Crystal & Symmetry & System & Theory & Result \\
\hline
Pt2GeSi & Pmc21 & - & GGA-PBEsol & longest distance from Si to its first shell of neighbours 2.947 Å \\
NbTi3Si2Ge2 & Pmm2 & +0.8% biaxial strain in the (001) plane & r²SCAN & longest distance from Si to its first shell of neighbours 2.962 Å; strain normal to the (001) plane -0.657 % \\
β-yttrium pyrosilicate & - & uniaxially strained by +1% along [001] & GGA-PBE & longest distance from Si to its first shell of neighbours 1.650 Å; mean transverse strain -0.321 % \\
PdTi$_2$TaSi$_4$ & Pmmm, #47 & at 10 GPa & GGA-PBEsol & longest distance from Si to its first shell of neighbours 2.791 Å; change in volume -5.677 % \\
SnSi3O8 & C2/m & -1% uniaxial strain along [010] & GGA-PBEsol & longest distance from Si to its first shell of neighbours 1.892 Å; mean transverse strain 0.330 % \\
ZrTiSi4 & C2/m & +1% biaxial strain in the (010) plane & r²SCAN & longest distance from Si to its first shell of neighbours 2.907 Å; strain normal to the (010) plane -0.623 % \\
Ru$_2$Pt$_2$GeSi$_3$ & Pm, #6 & -3% equibiaxial strain in (001) & r²SCAN & longest distance from Si to its first shell of neighbours 2.731 Å; strain normal to the (001) plane 2.726 % \\
PdNiGeSi & Pmc21 & - & DFT-LDA & longest distance from Si to its first shell of neighbours 2.422 Å \\